Calculated properties

CdInPSe [R3m]
functional: r2SCAN
lattice constant a: 4.230 angstrom
lattice parameter c: 21.06 angstrom
ρ: 5.148 g/cc
avg. NN distance r_NN: 2.573 angstrom
minimum first-shell distance around P: 2.540 angstrom
distance from phosphorus to the furthest atom in its first coordination sphere: 2.558 angstrom

Al2BP3 [P3m1, no. 156]
functional: TASK
calculated lowest direct bandgap: 1.920 eV

Ga2Ru [Fddd, no. 70]
functional: r²SCAN-L
calculated lowest direct bandgap: 1.069 eV

ZnAg2SiSe4 [Pmn2_1, no. 31]
functional: r2SCAN
remark: doubtful
direction-averaged optical dielectric constant: 6.911
long-wavelength index of refraction (isotropic average): 2.629

B3 BeS, +2% [110] uniaxial strain
functional: PET-OMat-S+D3(BJ) (machine-learned potential)
average volume per atom: 14.1 Å³/atom

Co3PtN [Pm-3m], +2% biaxial strain in the (001) plane, other dimensions held
functional: PBEsol
calculated VBM–CBM gap: 0.00 eV

ZnCdO2 [I-42d, no. 122]
functional: LDA
remark: doubtful: it includes the strain energy of another functional's geometry
enthalpy of formation: -1.45 eV atom⁻¹

AlCd2LiS4 [I-42m, no. 121]
functional: r²SCAN+rVV10+SOC
enthalpy of formation: -1.18 eV atom⁻¹